First-principles data

tetragonal Rh4Ir2In2BC in I4/mmm, No. 139 by GGA-PBEsol -> lowest optical phonon frequency at Γ (imaginary shown as negative) 28.03 cm-1
monoclinic HfMnSe4 in C2/m, No. 12 by rVV10 -> lowest optical phonon frequency at Γ (imaginary shown as negative) 54.80 cm-1
Li2SnSTe2 in P3m1 by MACE-MPA-0 (machine-learned potential) -> lowest optical phonon frequency at Γ (imaginary shown as negative) 32.61 cm-1
MgHgZn3Te5 in Imm2 by PET-MAD-S 1.6 (machine-learned potential) -> lowest optical phonon frequency at Γ (imaginary shown as negative) 27.95 cm-1
HfZrInAl in P4mm by PET-OMAD-S (machine-learned potential) -> lowest optical phonon frequency at Γ (imaginary shown as negative) 91.87 cm-1
monoclinic PdNi2AsTe in P2_1/m, No. 11 by SevenNet-0 (machine-learned potential) -> lowest optical phonon frequency at Γ (imaginary shown as negative) 41.85 cm-1
Co5Ir2 in C2/m by PET-OMat-S (machine-learned potential) -> lowest optical phonon frequency at Γ (imaginary shown as negative) 107.7 cm-1
Hf2TiCrN4 in Pmm2 by SevenNet-l3i5 (machine-learned potential) -> lowest optical phonon frequency at Γ (imaginary shown as negative) -75.85 cm-1
Sc6PtS2 in P-62m by GGA-PBEsol -> lowest optical phonon frequency at Γ (imaginary shown as negative) 70.55 cm-1
monoclinic Ba2SnO2Te2 in P2_1/m, No. 11 by SevenNet-0 (machine-learned potential) -> lowest optical phonon frequency at Γ (imaginary shown as negative) 25.91 cm-1
rhombohedral MgCd3S2Se2 in R-3m, No. 166 by SevenNet-l3i5 (machine-learned potential) -> lowest optical phonon frequency at Γ (imaginary shown as negative) 44.67 cm-1
tetragonal Ru2NiGeSi2 in P4/mmm, No. 123 by SevenNet-l3i5 (machine-learned potential) -> lowest optical phonon frequency at Γ (imaginary shown as negative) 48.04 cm-1
rhombohedral Rb2K2ZnP2 in R-3m, No. 166 by PET-OMat-S (machine-learned potential) -> lowest optical phonon frequency at Γ (imaginary shown as negative) 44.54 cm-1
Hf3AlP in Cmcm by GGA-PBEsol -> lowest optical phonon frequency at Γ (imaginary shown as negative) 63.18 cm-1
orthorhombic Ba3Pd2Ag2 in Immm, No. 71 by PET-OMat-S (machine-learned potential) -> lowest optical phonon frequency at Γ (imaginary shown as negative) 36.54 cm-1
triclinic C3S8 in P-1, No. 2 by rVV10 -> lowest optical phonon frequency at Γ (imaginary shown as negative) 37.90 cm-1